Simulation summary

We ran r²SCAN on Mg3PdCu in Cmcm and found that its Pd 4d PDOS at EF (states/eV/Pd atom) is 0.13 and its Cu 3d PDOS at EF (states/eV/Cu atom) is 0.058.
When EuGeRuO6 in #149 is calculated with r²SCAN, the electron effective mass along [001] is 22 m_e.
When RbPaIrO6 in #74 is calculated with r²SCAN, the mean atoms-in-molecules (AIM) basin volume for Rb is 31.1 Å^3, the mean atoms-in-molecules (AIM) basin volume for Pa is 15.9 Å^3, the mean atoms-in-molecules (AIM) basin volume for Ir is 10.5 Å^3 and the mean atoms-in-molecules (AIM) basin volume for O is 16.0 Å^3.
We ran r²SCAN on LaMg3Sn2 in #12 and found that its mean atoms-in-molecules (AIM) basin volume for La is 26.9 Å^3, its mean atoms-in-molecules (AIM) basin volume for Mg is 9.9 Å^3 and its mean atoms-in-molecules (AIM) basin volume for Sn is 49.9 Å^3.
We ran r²SCAN on lacunar spinel GaTa4Se8 and found that its wavelength of the reflectance dip is 480 nm and its minimum reflectance of the dip is 29 %.
When Na3CrCl6 in P-31c is calculated with r2SCAN+U, the B/G is 2.30, the longitudinal wave velocity is 3.92 km/s, the shear sound velocity is 2.06 km/s, the mean sound speed is 2.30 km/s, the θ_Debye is 237 K and the minimum phonon thermal conductivity is 0.54 W/(m·K).
When CaLa4Al5 in #123 is calculated with r²SCAN, the real permittivity ε′ at 633 nm is -2.7 and the imaginary permittivity ε″ at 633 nm is 26.
When SrPd2Sb2 in #129 is calculated with r²SCAN, the distance between the nearest palladium and antimony atoms is 2.65 Å and the distance between the nearest strontium and palladium atoms is 3.49 Å.